## BeTe (beryllium telluride) (F-43m), biaxial ε∥ = +2.25%, (001) plane
PET-OMAD-S (machine-learned potential) results
E_strain: 6.810 meV per atom
average in-plane stress (σxx + σyy)/2 (tensile > 0): 2.142 GPa

## AlB2P2As (I-4m2)
HSE06@PBE results
calculated Eg^dir: 1.419 eV